First-principles data

Within PET-OMAD-S (machine-learned potential), SrSi2 (strontium disilicide) [Pnma, orthorhombic] is found to have a G_VRH of 22.20 GPa, a polycrystalline Young's modulus (Hill) of 55.57 GPa, a frequency of the highest optical mode at Γ in the computed cell of 485.7 cm^-1, a Voigt-Reuss-Hill Poisson ratio ν_VRH of 0.252, a longitudinal wave velocity of the polycrystalline aggregate of 4.534 km s⁻¹ and an aggregate shear-wave velocity VS of 2.612 km s⁻¹.
Within PET-OMat-S (machine-learned potential), the Cr-Pt compound Cr2Pt3 [I4/mmm, tetragonal] is found to have a G_VRH of 109.7 GPa, a polycrystalline Young's modulus (Hill) of 283.0 GPa, a c11 of 450.2 GPa, a c12 of 81.33 GPa, a c13 of 160.1 GPa and a c33 of 319.1 GPa.